When gaseous La(OAc)3 (name: tris(acetato)lanthanum) is calculated with r2SCAN-D4//ωB97X-D3(BJ) (remark: not checked against measurements; the ion is at best metastable), the adiabatic electron affinity E_ea is -0.03 eV and the vertical electron detachment energy of the anion is 0.64 eV.
We ran B2GP-PLYP-D3(BJ)//ωB97X-D3(BJ) on gaseous Mo(NH3) (name: amminemolybdenum) (remark: not checked against measurements; a ground state's spin is unsure) and found that its EA_ad (anion is a loosely bound fragment complex) is 0.50 eV.
We ran ωB97M-V//ωB97X-D3(BJ) on gaseous Nb(SiMe3)Cl3 (name: trichloro(trimethylsilyl)niobium) (remark: not checked against measurements) and found that its adiabatic electron affinity E_ea is 2.38 eV.
We ran ωB97M-V//ωB97X-D3(BJ) on gaseous CrO (name: chromium monoxide) (remark: a ground state's spin is unsure) and found that its adiabatic electron affinity E_ea is 1.17 eV.
When gaseous FeCpMe(CO)2 (name: dicarbonyl(cyclopentadienyl)(methyl)iron) is calculated with r2SCAN-D4//ωB97X-D3(BJ) (remark: not checked against measurements; the double hybrid and the other functionals disagree), the adiabatic electron affinity E_ea is 0.43 eV.
When gaseous MoCl4(NiPr2) (name: tetrachloro(diisopropylamido)molybdenum) is calculated with ωB97M-V//ωB97X-D3(BJ) (remark: not checked against measurements), the adiabatic electron affinity E_ea is 3.49 eV.